Ti3TaGa2C2 (P3m1) by r²SCAN -> lattice constant a 3.072 Å, lattice constant c 13.42 Å